Computed values

* hexagonal lithium cadmium borate, temp. 300 K: r2SCAN meta-GGA median mean free path of heat-carrying phonons 40 nm, median velocity of the phonons responsible for heat conduction 2.9 km/s, κ-weighted median phonon relaxation time 14 ps
* MnCr2Se6 [C2/m], temp. 600 K: r2SCAN+rVV10 median mean free path of heat-carrying phonons 20 nm, median velocity of the phonons responsible for heat conduction 2.0 km/s, κ-weighted median phonon relaxation time 9.3 ps
* LuTiO3Cl [C2/m], temp. 300 K: r2SCAN meta-GGA median mean free path of heat-carrying phonons 20 nm, median velocity of the phonons responsible for heat conduction 2.6 km/s, κ-weighted median phonon relaxation time 8.2 ps
* ordered Cd0.5Zn0.5SnAs2 [I-4], temp. 300 K: r2SCAN+rVV10 median mean free path of heat-carrying phonons 270 nm, median velocity of the phonons responsible for heat conduction 2.2 km/s, κ-weighted median phonon relaxation time 120 ps
* ZnInGaSe4 [I-4], at 300 K: r2SCAN+rVV10 median mean free path of heat-carrying phonons 83 nm, median velocity of the phonons responsible for heat conduction 1.9 km/s, κ-weighted median phonon relaxation time 40 ps
* Ba2SrTe3 [P-3m1], at 300 K: r2SCAN+rVV10 median mean free path of heat-carrying phonons 30 nm, median velocity of the phonons responsible for heat conduction 1.7 km/s, κ-weighted median phonon relaxation time 16 ps
* ordered W0.5Mo0.5Te1.5Se0.5 [P3m1], temp. 600 K: r2SCAN+rVV10 median mean free path of heat-carrying phonons 56 nm, median velocity of the phonons responsible for heat conduction 2.2 km/s, κ-weighted median phonon relaxation time 23 ps
* tin tetrafluoride (SnF4) [I4/mmm], temp. 300 K: r2SCAN+rVV10 median mean free path of heat-carrying phonons 12 nm, median velocity of the phonons responsible for heat conduction 5.0 km/s, κ-weighted median phonon relaxation time 2.3 ps
* AgAl5Se8 [P-42m], temp. 600 K: r2SCAN+rVV10 median mean free path of heat-carrying phonons 8.3 nm, median velocity of the phonons responsible for heat conduction 1.7 km/s, κ-weighted median phonon relaxation time 4.6 ps
* pseudo-hollandite RbCr5Se8, temp. 600 K: r2SCAN meta-GGA median mean free path of heat-carrying phonons 5.3 nm, median velocity of the phonons responsible for heat conduction 1.9 km/s, κ-weighted median phonon relaxation time 3.0 ps
* Na3ScBr6 [P-31c], temp. 300 K: r2SCAN+rVV10 median mean free path of heat-carrying phonons 11 nm, median velocity of the phonons responsible for heat conduction 1.3 km/s, κ-weighted median phonon relaxation time 9.0 ps
* RbScS2 [R-3m], temp. 300 K: r2SCAN meta-GGA median mean free path of heat-carrying phonons 16 nm, median velocity of the phonons responsible for heat conduction 2.9 km/s, κ-weighted median phonon relaxation time 7.1 ps